DFT results

Formula; Symmetry; System; Theory; Remark; Result
ZrTe; P-6m2; r2SCAN structure; HSE06 + Boltzmann transport with a constant mean free path; "not checked against measurements; its Fermi surface is small, so slight doping could change this greatly"; "transverse orbital magnetoresistance Δρ/ρ (averaged over three axes, with field times mean free path at 100 T nm) 2.1 %; transverse orbital magnetoresistance Δρ/ρ (averaged over three axes, with field times mean free path at 1000 T nm) 120 %; longitudinal orbital magnetoresistance Δρ/ρ (averaged over three axes, with field times mean free path at 100 T nm) 0.25 %; longitudinal orbital magnetoresistance Δρ/ρ (averaged over three axes, with field times mean free path at 1000 T nm) 3.0 %"
a-In–Ga–Zn–O with cation ratio In:Ga:Zn = 2:1:1; -; "O atom (bonded to 2 In and 2 Zn; 3.06 Å from the defect) at interstitial H (charge -1; as H on metal; nearest metals Ga at 1.6 Å, Zn at 2.4 Å, In at 2.7 Å, In at 3.3 Å and In at 3.3 Å)"; HSE06 on r2SCAN geometries; "such values missed their lab check; a learned potential made the glass; usually not the lowest form at this charge"; quadrupole coupling C_Q of ¹⁷O 2.64 MHz